Computed values

La-substituted wurtzite GaN (25% cation-site substitution), stress-free, Ga36La12N48 SQS supercell, one configuration
functional: DFT (PBEsol)
remark: the same calculation in r2SCAN+rVV10 missed its lab check
optical dielectric constant normal to the c-axis: 7.22
ε∞ (E ∥ c): 7.26